Simulation summary

Q: What does DFT-HSE06 give for ZnPb₄Se₄Te [I4mm] (remark: doubtful: it includes the strain energy of another functional's geometry)?
A: The formation energy is -0.51 eV/atom.

Q: What does BLYP give for MnO [Cm] (at 8 GPa)?
A: The largest local magnetic moment (spin contribution) is 4.030 μ_B.
When MnO (Fm-3m) at ambient pressure is measured, the ordered moment is 5 μB (for Mn, neutron diffraction).

Q: What does DFT-PBEsol give for Ti₃NiTe₆ [R3̄]?
A: The density of states within about 0.2 eV of the Fermi energy is 0.593 states/eV per atom, the Voigt–Reuss–Hill shear modulus is 39.17 GPa, the aggregate Young's modulus Y (VRH) is 97.54 GPa, the C11 is 110.5 GPa, the C12 is 35.99 GPa and the C13 is 42.84 GPa.

Task: estimate the r2SCAN+rVV10 result for Hf₂SnSe₆ [C2/m].
Answer: formation energy -1.15 eV/atom